Crystal & Symmetry & Method & net magnetic moment μ [μB/atom] \\
\hline
PdS$_{6}$Zr$_{3}$ & R-3 & DFT (r2SCAN) & 0.0 \\
SrAg2Tl & Imma & DFT (r2SCAN) & 0.0 \\
BiGeO$_{6}$Sb & P312 & hybrid DFT (HSE06) & 0.0 \\
LaPd3Be & Pm-3m & DFT-PBEsol & 0.0 \\
Cl$_{6}$CsHfK & P-43m & DFT (r2SCAN) & 0.0 \\
titanium orthosilicate & I-4 & DFT (r2SCAN) & 0.0 \\
BiCo$_{2}$KO$_{6}$ & P312 & r2SCAN+rVV10 & 0.0 \\
TcIrSi2 & Fm-3m & DFT (r2SCAN) & 0.0 \\
Ba3SbBr3 & Pm-3m & r2SCAN+rVV10 & 0.0 \\
ClSeY & Pmmn & vdW-DF-cx & 0.0 \\
BaCaSn$_{2}$O$_{6}$ & Pmc2$_{1}$ & hybrid DFT (HSE06) & 0.0 \\
MgNiGa & Imma & DFT (r2SCAN) & 0.0 \\
B$_{4}$Be$_{2}$Ti & Immm & DFT (r2SCAN) & 0.0 \\
CaCl$_{2}$F$_{8}$ & P4/mcc & DFT (r2SCAN) & 0.0 \\
RbZn4N3 & R-3m & DFT (r2SCAN) & 0.0 \\
LiPd4InSi & P4/mmm & DFT (r2SCAN) & 0.0 \\
GePtSe & Pmn2$_{1}$ & DFT (r2SCAN) & 0.0 \\
CsO$_{6}$Te$_{2}$Y & P2$_{1}$/c & DFT (r2SCAN) & 0.0 \\
LiTi2Co & Fm-3m & DFT (r2SCAN) & 0.0 \\
MoO$_{6}$Sr$_{2}$Zn & I4/m & DFT (r2SCAN) & 0.0 \\
Au$_{2}$Y$_{3}$ & P4/mbm & DFT (r2SCAN) & 0.0 \\
Be$_{3}$CuScTi & R3m & DFT (r2SCAN) & 0.0 \\
Li$_{2}$N$_{2}$Ti & I-42d & r2SCAN+rVV10 & 0.0 \\
C$_{7}$PSr$_{2}$ & P-1 & r2SCAN+rVV10 & 0.0 \\